1. Sc2Ir5Sb (Pbam): r²SCAN interband ε2 at 0.5 eV 43, interband ε2 at 0.75 eV 44, interband ε2 at 1 eV 34, interband ε2 at 1.25 eV 30, interband ε2 at 1.5 eV 31, interband ε2 at 2 eV 33
2. ZnPdSc₂ (P4/mmm, #123): r²SCAN interband ε2 at 3 eV 8.5, interband ε2 at 5 eV 12